LaNi₂Al₃ (P6/mmm), spin-orbit: if heavy | isotropic Eliashberg theory in r2SCAN | isotropic Eliashberg T_c (r2SCAN, SOC-corrected where applicable) 2.0 K
ScO (Pmmn) | isotropic Eliashberg theory in r2SCAN | isotropic Eliashberg T_c (r2SCAN, SOC-corrected where applicable) 0.0 K
Li2LaGa4 (R-3m) | isotropic Eliashberg theory in r2SCAN | isotropic Eliashberg T_c (r2SCAN, SOC-corrected where applicable) 0.1 K
EuGe2-type CaSi₂ | isotropic Eliashberg theory in r2SCAN | isotropic Eliashberg T_c (r2SCAN, SOC-corrected where applicable) 0.0 K
Ag4Ga (P21/m), spin-orbit: if heavy | isotropic Eliashberg theory in r2SCAN | isotropic Eliashberg T_c (r2SCAN, SOC-corrected where applicable) 0.1 K
Sc2TcSi2 (C2/m), spin-orbit: if heavy | isotropic Eliashberg theory in r2SCAN | isotropic Eliashberg T_c (r2SCAN, SOC-corrected where applicable) 3.3 K
Ni₂Zn₃Si (Fd-3m) | isotropic Eliashberg theory in r2SCAN | isotropic Eliashberg T_c (r2SCAN, SOC-corrected where applicable) 0.0 K
Ti3SiO (Cmcm) | isotropic Eliashberg theory in r2SCAN | isotropic Eliashberg T_c (r2SCAN, SOC-corrected where applicable) 0.0 K
GaTi₃N₂ (P6₃/mmc) | isotropic Eliashberg theory in r2SCAN | isotropic Eliashberg T_c (r2SCAN, SOC-corrected where applicable) 5.3 K
SrZnGe2 (Cmcm) | isotropic Eliashberg theory in r2SCAN | isotropic Eliashberg T_c (r2SCAN, SOC-corrected where applicable) 1.8 K
AuCu3-type LaPd₃ | isotropic Eliashberg theory in r2SCAN | isotropic Eliashberg T_c (r2SCAN, SOC-corrected where applicable) 0.0 K
rock-salt YSe | isotropic Eliashberg theory in r2SCAN | isotropic Eliashberg T_c (r2SCAN, SOC-corrected where applicable) 6.2 K
rock-salt ZrAs | isotropic Eliashberg theory in r2SCAN | isotropic Eliashberg T_c (r2SCAN, SOC-corrected where applicable) 7.1 K
Y3Zn4Si4 (Immm) | isotropic Eliashberg theory in r2SCAN | isotropic Eliashberg T_c (r2SCAN, SOC-corrected where applicable) 0.0 K
Y₂ZrN₃ (P-3m1) | isotropic Eliashberg theory in r2SCAN | isotropic Eliashberg T_c (r2SCAN, SOC-corrected where applicable) 0.9 K
La₂Rh₆B (Fm-3m) | isotropic Eliashberg theory in r2SCAN | isotropic Eliashberg T_c (r2SCAN, SOC-corrected where applicable) 0.2 K